Computed values

With r²SCAN+rVV10, we obtain for Ti<sub>0.88</sub>La<sub>0.12</sub>O<sub>1.94</sub> glass (remark: a learned potential made the glass; this method failed its lab check; its conductivities tend to be low) a κ<sub>AF</sub> at 300 K of 1.07 W m⁻¹ K⁻¹ and a thermal diffusivity (300 K) of 0.417 mm²/s. With r²SCAN+rVV10, we obtain for amorphous Ge29Se71 (remark: a learned potential made the glass; this method failed its lab check; its conductivities tend to be low) a κ<sub>AF</sub> at 300 K of 0.142 W m⁻¹ K⁻¹ and a thermal diffusivity (300 K) of 0.114 mm²/s. Calculations on Sb<sub>0.24</sub>Te<sub>0.39</sub>Se<sub>0.37</sub> glass with r²SCAN+rVV10 (remark: a learned potential made the glass; this method failed its lab check; its conductivities tend to be low) yield a κ<sub>AF</sub> at 300 K of 0.154 W m⁻¹ K⁻¹ and a thermal diffusivity (300 K) of 0.126 mm²/s. Calculations on Al<sub>0.75</sub>La<sub>0.25</sub>O<sub>1.5</sub> glass with r²SCAN+rVV10 (remark: a learned potential made the glass; this method failed its lab check; its conductivities tend to be low) yield a κ<sub>AF</sub> at 300 K of 0.993 W m⁻¹ K⁻¹ and a thermal diffusivity (300 K) of 0.436 mm²/s. Calculations on Ge<sub>0.73</sub>Si<sub>0.11</sub>Zn<sub>0.1</sub>Ti<sub>0.06</sub>O<sub>1.9</sub> glass with r²SCAN+rVV10 (remark: a learned potential made the glass; this method failed its lab check; its conductivities tend to be low) yield a κ<sub>AF</sub> at 300 K of 0.615 W m⁻¹ K⁻¹ and a thermal diffusivity (300 K) of 0.313 mm²/s. Calculations on Al<sub>0.61</sub>Zr<sub>0.39</sub>O<sub>1.7</sub> glass with r²SCAN+rVV10 (remark: a learned potential made the glass; this method failed its lab check; its conductivities tend to be low) yield a κ<sub>AF</sub> at 300 K of 1.18 W m⁻¹ K⁻¹ and a thermal diffusivity (300 K) of 0.471 mm²/s. Calculations on amorphous Y37Hf33Zr30 oxide with r²SCAN+rVV10 (remark: a learned potential made the glass; this method failed its lab check; its conductivities tend to be low) yield a κ<sub>AF</sub> at 300 K of 0.896 W m⁻¹ K⁻¹ and a thermal diffusivity (300 K) of 0.366 mm²/s. Calculations on In<sub>0.62</sub>Sn<sub>0.24</sub>W<sub>0.14</sub>O<sub>1.83</sub> glass with r²SCAN+rVV10 (remark: a learned potential made the glass; this method failed its lab check; its conductivities tend to be low) yield a κ<sub>AF</sub> at 300 K of 0.731 W m⁻¹ K⁻¹ and a thermal diffusivity (300 K) of 0.301 mm²/s.